Simulation summary

LDA run on phi-Mn3Al10, gallium-on-aluminum substitution (13-fold site), 1 out of 20 (remark: doubtful: it includes the strain energy of another functional's geometry) finished: substitution energy = 0.3 eV